Computed values

Formula, System, Theory, Remark, Energy relative to the wurtzite phase [meV per formula unit]
"Li-V co-doped h-BN-like AlN (16.7% Li, 16.7% V of cation sites), constrained to be planar", "zero pressure, one Al32Li8V8N48 SQS", HSE06 on r2SCAN+rVV10 geometries, "not checked against measurements; a structure wasn't relaxed in its final electronic state; a structure has almost no gap, so the k-mesh may be too coarse; an electronic state is unsure; sensitive to the k-mesh or electronic state", 53.7
layered hexagonal (held flat) Zn0.67Mg0.33O with uncompensated vacancies on 6.25% of the O sites, "zero pressure, one Zn32Mg16O45 SQS", r2SCAN+rVV10, not checked against measurements, 60.3